Q: What does GGA-PBE give for SiGe (Pm)?
A: The atomic volume is 21.9 Å³ per atom.

Q: What does PET-MAD-S 1.6 (machine-learned potential) give for trigonal ordered In0.75Ga0.25Sb (#156)?
A: The atomic volume is 33.5 Å³ per atom.

Task: estimate the r²SCAN result for Sr2ZrTiO6 (I4/m) (+0.5% uniaxial strain along [001]).
Answer: atomic volume 12.9 Å³ per atom

Task: estimate the WC result for B2 RuAl (under biaxial strain of -1.2% in the (001) plane).
Answer: DOS near EF (about ±0.2 eV) 0.755 states/eV per atom and Fermi-surface average of vF 5.763 10⁵ m/s